Simulation summary

[GGA-PBEsol] Na3Li5S4 [Pm] (remark: doubtful: the cell and its end members may not have kept one structure): mixing energy relative to Li2S and Na2S in the Pnma structure = 34.80 meV atom⁻¹